DFT results

When Ca5Sb3F (P63/mcm) is calculated with DFT-r2SCAN, the ρ_calc is 4.09 g/cm^3, the E_hull (compound itself excluded from the hull) is 46 meV per atom and the cohesive energy E_c is 3.80 eV per atom. We ran rev-vdW-DF2 on PtTe2 (P-3m1) and found that its ρ_calc is 9.93 g/cm^3, its E_hull (compound itself excluded from the hull) is -74 meV per atom and its density of states at the Fermi energy is 0.46 per eV per atom. Experiment gives it a density of 9.8 g/cm³ (CdI2 type, single crystal, slightly Pt-deficient, trace S, hydrostatic weighing). We ran DFT-r2SCAN on NaLi3H4 (Pm-3m) and found that its ρ_calc is 1.02 g/cm^3, its E_hull (compound itself excluded from the hull) is 55 meV per atom and its cohesive energy E_c is 2.26 eV per atom. When tetragonal Ni10USi2 (P4/nmm, tetragonal) is calculated with DFT-r2SCAN, the ρ_calc is 9.65 g/cm^3, the E_hull (compound itself excluded from the hull) is -5 meV per atom, the cohesive energy E_c is 5.09 eV per atom and the density of states at the Fermi energy is 0.66 per eV per atom. When PdAuSn2 (Pmma) is calculated with DFT-r2SCAN, the ρ_calc is 10.48 g/cm^3, the E_hull (compound itself excluded from the hull) is 14 meV per atom, the cohesive energy E_c is 3.79 eV per atom and the density of states at the Fermi energy is 0.35 per eV per atom. When Th2Rh (I4/mcm) is calculated with DFT-r2SCAN, the ρ_calc is 12.21 g/cm^3, the cohesive energy E_c is 6.37 eV per atom and the density of states at the Fermi energy is 0.998 per eV per atom. We ran DFT-r2SCAN on Li2SrO2 (P-3m1) and found that its ρ_calc is 3.73 g/cm^3, its E_hull (compound itself excluded from the hull) is 54 meV per atom and its cohesive energy E_c is 4.45 eV per atom. When trigonal Sn2Ga2Pd3Mg2 (P3m1, trigonal) is calculated with DFT (LDA), the ρ_calc is 7.29 g/cm^3 and the density of states at the Fermi energy is 0.41 per eV per atom. When Hf12Ti9Mo4Sn15 (P63/mcm) is calculated with DFT (LDA), the ρ_calc is 10.37 g/cm^3 and the density of states at the Fermi energy is 0.68 per eV per atom. When monoclinic Pd6B (C2/c, monoclinic) is calculated with DFT-r2SCAN, the ρ_calc is 10.99 g/cm^3, the E_hull (compound itself excluded from the hull) is -7 meV per atom, the cohesive energy E_c is 4.60 eV per atom and the density of states at the Fermi energy is 0.55 per eV per atom. When TbCo2Si2 (I4/mmm) is calculated with DFT-r2SCAN, the ρ_calc is 7.64 g/cm^3, the E_hull (compound itself excluded from the hull) is -91 meV per atom and the density of states at the Fermi energy is 0.44 per eV per atom. When orthorhombic BiPO4 (Pbcn, orthorhombic) is calculated with DFT-r2SCAN, the ρ_calc is 6.87 g/cm^3 and the cohesive energy E_c is 4.90 eV per atom. Experimentally, BiPO4 (P21/m) has a density of 6.323 g/cm³.